When orthorhombic IrCrO₄ (space group Cmmm) is calculated with DFT-PBEsol, the net magnetization is 0.3 μ_B/atom. When orthorhombic SrYAgSe₃ (space group Cmcm) is calculated with DFT-r2SCAN, the lowest optical phonon frequency at Γ (imaginary shown as negative) is 40.82 cm^-1. When BaCaIr2Ge6 (space group Amm2) (at 6 GPa) is calculated with HSEsol+SOC, the near-Fermi-level density of states (DOS, window half-width ≈ 0.2 eV) is 0.298 states/eV per atom. When orthorhombic WSi₃O₈ (space group Immm) is calculated with vdW-DF2 (remark: doubtful: it includes the strain energy of another functional's geometry), the enthalpy of formation is -2.4 eV/atom. When cubic CuGaSn (space group F4̄3m) is calculated with PET-OMAD-S (machine-learned potential), the average volume per atom is 19 Å^3/atom. We ran DFT-HSE06 on KCoO2 (space group P4/nmm) (-2% biaxial strain in the (001) plane) (remark: not the ground state) and found that its largest local spin magnetic moment μ_spin is 2.935 μ_B, its energy relative to the unstrained structure is 6.966 meV per atom and its average in-plane normal stress (+ tensile, − compressive) is -3.884 GPa. We ran DFT-r2SCAN on HfTi2Fe3Al6 (space group Imm2) (remark: without LO-TO splitting) and found that its highest optical phonon frequency at Γ is 428 cm^-1. When orthorhombic AlB₃P₂Sb₂ (space group Cmm2) is calculated with DFT-PBEsol, the near-Fermi-level density of states (DOS, window half-width ≈ 0.2 eV) is 0.051 states/eV per atom, the G_VRH is 67.76 GPa, the VRH-averaged elastic modulus E is 167.0 GPa, the Hill-averaged Poisson ratio is 0.233, the Vickers hardness H_V from an empirical formula is 10.23 GPa and the v_L (polycrystal) is 6.556 km s⁻¹.